Within r2SCAN+rVV10, a shorted capacitor of wurtzite Al0.86B0.14N (0001) between Ta-ended TaN(111) electrodes (8 cation planes thick, ordered alloy with zigzag chains of the rarer cation, rock-salt TaN strained to fit the film, single domain, at the interface that the polarization points away from) (remark: not checked against measurements; an interface reacted) is found to have an areal number density of film B to electrode Ta contacts of 3.6 per nm², a shortest B(film)–Ta(electrode) distance of 2.89 angstrom and a mean contact distance between the film's boron and the electrode's tantalum atoms of 2.94 angstrom.